Calculated properties

[r²SCAN+U] Mg₃Ni₃MnO₈ (R3̄m): ρ_calc = 4.92 g cm⁻³, E_hull (compound itself excluded from the hull) = 7 meV/atom
[G0W0@r²SCAN] CuAs2O6 (C2/m): minimum direct quasiparticle gap within a single spin channel (G_0W_0, r²SCAN starting point) = 2.54 eV, energy separation between spin-up and spin-down conduction band edges from one-shot GW on r2SCAN = 0.00 eV, G0W0 quasiparticle band gap (r2SCAN starting point) = 2.53 eV, exchange splitting of the valence band maximum from G₀W₀ on top of r²SCAN = 0.00 eV